Simulation summary

Li₂CuGa₂ (R3̄m), (011̄8) facet by r²SCAN => γ_surf 0.71 J/m^2